Computed values

Lu8Na3K3O15 (No. 12) by r2SCANh → calculated electronic band gap 5.3 eV
Ta3CAs (No. 63) by r2SCAN → calculated electronic band gap 0.0 eV
GaCuY2 (No. 38) by r2SCAN → calculated electronic band gap 0.0 eV
AlZnSc6N2 (No. 225) by r2SCAN → calculated electronic band gap 0.0 eV